Simulation summary

## FeCoNi3 (Cmcm, orthorhombic), (001)-oriented surface, 5.2 Å film
MACE-MPA-0 (machine-learned potential) results
specific surface energy: 2.39 J/m2